compound  system  functional  remark  result
t-Hf$_{0.5}$Zr$_{0.5}$O$_2$ (100) slab in vacuum (P42/nmc, 12 cation layers)  3.6 x 3.6 x 5.2 Å reference cell for hkl, interleaved Hf and Zr planes, uncovered surfaces  PBEsol on r2SCAN+rVV10 geometries  not checked against measurements  specific surface energy (mean of both faces) 1.28 J/m2; absolute difference in E$_{vac}$ between the top and bottom surfaces 0.01 eV
free-standing (0001) film of 4 cation layers cut from hexagonal (P-3m1) La$_2$O$_3$  (2×2) cell, 1 × (O replaced by 2 F) on each face per 53 Å² cell, indexed on a 3.9 × 3.9 × 6.1 Å cell  one-shot HSE06 on r2SCAN+rVV10 orbitals and geometries  not checked against measurements; it may have no barrier to the lower form; only metastable  specific surface energy (mean of both faces, relative to the crystal and free HF and H2O at 0 K) 0.06 J/m2; energy relative to the bulk hexagonal (P-3m1) phase and free HF and H2O at 0 K 24.1 meV per cation; ΔE$_{rxn}$ per O exchanged for 2 F (clean-slab reference, HF consumed, H$_2$O formed, negative if favored) -2.216 eV; ionisation energy minus that of the adsorbate-free film (taken from the bulk valence band edge, mean of both sides) 0.03 eV